We ran transition-state theory on optB88-vdW//r²SCAN+rVV10 on the reaction O-H* + HfCl4 → O-HfCl3* + HCl at a full inhibitor layer of butylphosphonic acid (bound by BuPO3H2 + OH* → PC4H10O3* + H2O; 3.3 per nm²), less one molecule per cell, on a-HfO2 with an OH site density of 6.7 sites/nm² (1.19 nm² cell, gas at 10 Pa) (remark: not checked against measurements; an unconfirmed saddle; one patch of a glass that a learned potential made; with estimated vibrations) and found that its Arrhenius activation energy of the surface reaction starting from the adsorbed state at 250 °C is 0.29 eV, its log10 k_fwd (k_fwd in s⁻¹, adsorbed reactant) at 250 °C is 10.3 and its log10 γ (γ = reaction probability per collision) at 250 °C is 0.0.

We ran transition-state theory on r²SCAN+rVV10 on the reaction O-H* + Ru(EtCp)2 → O-Ru(EtCp)* + EtCpH (Ru(EtCp)2 = bis(ethylcyclopentadienyl)ruthenium) at a full inhibitor layer of bis(dimethylamino)dimethylsilane (bound by SiMe2(NMe2)2 + H* → SiC4H12N* + C2H7N; 0.7 per nm²) on SiOCH, modeled as methylated amorphous SiO2 with 2.8 Si-CH3 and 1.4 OH per nm² (1.45 nm² cell, gas at 10 Pa) (remark: not checked against measurements; an unconfirmed saddle; one patch of a glass that a learned potential made; the slab may have a lower form; with estimated vibrations) and found that its Arrhenius activation energy of the surface reaction starting from the adsorbed state at 250 °C is 2.33 eV, its log10(ν / s⁻¹) of the reaction out of the adsorbed state at 250 °C is 13.2, its log10 k_fwd (k_fwd in s⁻¹, adsorbed reactant) at 250 °C is -9.3, its log10(k_rev/s⁻¹) at 250 °C is 7.7 and its log10 γ (γ = reaction probability per collision) at 250 °C is -22.7.

We ran transition-state theory on rev-vdW-DF2//r²SCAN+rVV10 on the reaction Hf(MeCp)2Me(OMe) → C14H19HfO* + H* (by C-H scission; Hf(MeCp)2Me(OMe) = methoxo(methyl)bis(methylcyclopentadienyl)hafnium) at a full inhibitor layer of trimethoxy(propyl)silane (bound by Si(nPr)(OMe)3 → SiC6H15O3* + ½ H2; 1.9 per nm²), less one molecule per cell, on clean Ru(0001) (1.57 nm² cell, gas at 10 Pa) (remark: not checked against measurements; an unconfirmed saddle; other bonds change too; with estimated vibrations) and found that its Arrhenius activation energy of the surface reaction starting from the adsorbed state at 250 °C is 0.95 eV, its log10 k_fwd (k_fwd in s⁻¹, adsorbed reactant) at 250 °C is 3.9, its log10(k_rev/s⁻¹) at 250 °C is 3.2 and its log10 γ (γ = reaction probability per collision) at 250 °C is -2.6.

We ran transition-state theory on ωB97M-V//r²SCAN+rVV10 on the reaction Ru(dmbd)(CO)3 → RuC9H10O3(NH2)* (in which the surface's Si-N bond parts, with what it took from the surface in brackets; Ru(dmbd)(CO)3 = tricarbonyl(2,3-dimethylbutadiene)ruthenium) at a full inhibitor layer of acetic acid (bound by AcOH + NH2* → C2H3O2* + NH3; 4.3 per nm²) on amorphous Si3N4, surface groups: 4.3 NH2/nm² + 4.3 NH/nm² (1.16 nm² cell, gas at 10 Pa) (remark: not checked against measurements; its edge-sharing tetrahedra may be unusually reactive; one patch of a glass that a learned potential made; the slab has a lower form; with estimated vibrations) and found that its Arrhenius activation energy of the surface reaction starting from the adsorbed state at 250 °C is 1.75 eV, its log10 k_fwd (k_fwd in s⁻¹, adsorbed reactant) at 250 °C is -5.8, its log10(k_rev/s⁻¹) at 250 °C is -1.8 and its log10 γ (γ = reaction probability per collision) at 250 °C is -17.7.

When the reaction O-[C3H9Si]* + Ru(EtCp)2 → O-Ru(EtCp)* + [C3H9Si]EtCp (Ru(EtCp)2 = bis(ethylcyclopentadienyl)ruthenium) at a full inhibitor layer of (dimethylamino)trimethylsilane (bound by SiMe3(NMe2) + H* → SiC3H9* + C2H7N; 3.9 per nm²) on amorphous Ta2O5 with 4.7 OH per nm² (1.27 nm² cell, gas at 10 Pa) is calculated with transition-state theory on optB88-vdW//r²SCAN+rVV10 (remark: not checked against measurements; crowded by its periodic images; from a constrained structure, not a true saddle; one patch of a glass that a learned potential made; the slab has a lower form; with estimated vibrations), the Arrhenius activation energy of the surface reaction starting from the adsorbed state at 250 °C is 6.63 eV and the log10 k_fwd (k_fwd in s⁻¹, adsorbed reactant) at 250 °C is -51.8.

When the reaction [C6H6N]* + Mo(CO)6 → [C6H6N]Mo(CO)5* + CO at a full inhibitor layer of aniline (bound by aniline + OH* → C6H6N* + H2O; 4.5 per nm²), less one molecule per cell, on a-Al2O3 with an OH site density of 7.2 sites/nm² (1.11 nm² cell, gas at 10 Pa) is calculated with transition-state theory on ωB97M-V//r²SCAN+rVV10 (remark: not checked against measurements; one patch of a glass that a learned potential made; the slab has a lower form; with estimated vibrations), the Arrhenius activation energy of the surface reaction starting from the adsorbed state at 250 °C is 1.59 eV, the log10 k_fwd (k_fwd in s⁻¹, adsorbed reactant) at 250 °C is -3.1, the log10(k_rev/s⁻¹) at 250 °C is 4.6 and the log10 γ (γ = reaction probability per collision) at 250 °C is -15.8.

We ran transition-state theory on rev-vdW-DF2//r²SCAN+rVV10 on the reaction [C6H4S]H* + RuO4 → [C6H4S]ORuO2(OH)* at a full inhibitor layer of benzenethiol (bound by PhSH → C6H5S* + ½ H2; 5.4 per nm²) on clean Cu(111) (1.48 nm² cell, gas at 10 Pa) (remark: not checked against measurements; the adsorbed precursor is ionized, so this holds only at about one per cell; with estimated vibrations) and found that its Arrhenius activation energy of the surface reaction starting from the adsorbed state at 250 °C is 0.85 eV and its log10 k_fwd (k_fwd in s⁻¹, adsorbed reactant) at 250 °C is 3.4.

When the reaction [C2H3O2]* + HfCp2Cl2 → Cl* + [C2H3O2]Hf(C5H5)2Cl* (HfCp2Cl2 = dichlorobis(cyclopentadienyl)hafnium) at a full inhibitor layer of acetic acid (bound by AcOH → C2H3O2* + ½ H2; 7.4 per nm²), less one molecule per cell, on clean W(110) (1.48 nm² cell, gas at 10 Pa) is calculated with transition-state theory on rev-vdW-DF2//r²SCAN+rVV10 (remark: not checked against measurements; a structure isn't fully relaxed; an upper limit; from a constrained structure, not a true saddle; its electronic state is in doubt; the true top may be higher; with estimated vibrations), the Arrhenius activation energy of the surface reaction starting from the adsorbed state at 250 °C is 2.09 eV and the log10 k_fwd (k_fwd in s⁻¹, adsorbed reactant) at 250 °C is -8.1.

We ran transition-state theory on rev-vdW-DF2//r²SCAN+rVV10 on the reaction RuO4 → RuO3* + O* at a full inhibitor layer of acetylacetone (enol) (bound by Hacac → C5H7O2* + ½ H2; 3.4 per nm²) on bare (100) face of TiN (1.78 nm² cell, gas at 10 Pa) (remark: not checked against measurements; each molecule is taken to wait as the bound ion; from a constrained structure, not a true saddle; its electronic state is in doubt; the adsorbed precursor is ionized, so this holds only at about one per cell; the rate leaves out the wait in a deeper state, so may be far too fast; the top may be a constrained point on the way into the layer; with estimated vibrations) and found that its Arrhenius activation energy of the surface reaction starting from the adsorbed state at 250 °C is 1.14 eV and its log10 k_fwd (k_fwd in s⁻¹, adsorbed reactant) at 250 °C is 1.1.

When the reaction Mo(CO)6 → Mo(CO)5* + CO* at a full inhibitor layer of butanethiol (bound by BuSH → C4H9S* + ½ H2; 5.9 per nm²) on clean Mo(110) (1.54 nm² cell, gas at 10 Pa) is calculated with transition-state theory on r²SCAN+rVV10 (remark: not checked against measurements; a higher saddle may lie on the way; from a constrained structure, not a true saddle; the inhibitors move aside, over an unknown barrier; the top may be a constrained point on the way into the layer; with estimated vibrations), the Arrhenius activation energy of the surface reaction starting from the adsorbed state at 250 °C is 1.61 eV, the log10(ν / s⁻¹) of the reaction out of the adsorbed state at 250 °C is 10.4, the log10 k_fwd (k_fwd in s⁻¹, adsorbed reactant) at 250 °C is -5.2 and the log10 γ (γ = reaction probability per collision) at 250 °C is -18.9.

When the reaction O-H* + HfCl4 → O-HfCl3* + HCl at a full inhibitor layer of acetylacetone (enol) (bound by Hacac + OH* → C5H7O2* + H2O; 2.0 per nm²), less one molecule per cell, on a-TiO2 with an OH site density of 4.1 sites/nm² (1.46 nm² cell, gas at 10 Pa) is calculated with transition-state theory on ωB97M-V//r²SCAN+rVV10 (remark: not checked against measurements; one patch of a glass that a learned potential made; with estimated vibrations), the Arrhenius activation energy of the surface reaction starting from the adsorbed state at 250 °C is 0.95 eV, the log10 k_fwd (k_fwd in s⁻¹, adsorbed reactant) at 250 °C is 3.9, the log10(k_rev/s⁻¹) at 250 °C is 6.4, the Arrhenius-form activation energy for release of the gaseous product from the surface at 250 °C is 0.42 eV, the log10(k_des/s⁻¹) of the gaseous product at 250 °C is 11.7 and the log10 γ (γ = reaction probability per collision) at 250 °C is 0.0.